First-principles data

tetragonal BaLa3O12Sr8 (P4/mmm, No. 123) by DFT-r2SCAN => reflectance difference between polarizations at 555 nm 1 points
monoclinic Ac4AsS3 (C2/m, No. 12) by DFT-r2SCAN => reflectance difference between polarizations at 555 nm 1 points